Simulation summary

According to r²SCAN+SOC, rock-salt scandium bismuthide (r2SCAN structure) (remark: without dispersion, so weakly bound layers or chains may lie too far apart) has a ballistic-limit conductance per cross-sectional area, current crossing the (001) plane of 0.155 ×10¹⁵ S/m², a ballistic-limit conductance per cross-sectional area, current crossing the (110) plane of 0.159 ×10¹⁵ S/m² and a ballistic-limit conductance per cross-sectional area, current crossing the (111) plane of 0.163 ×10¹⁵ S/m².

At the ωB97M(2)//PBE0-D3(BJ) level, the gas-phase reaction AlMe2Cl → AlMe2 + Cl (remark: not checked against measurements) shows a bond dissociation enthalpy at 298 K of 514.1 kJ/mol.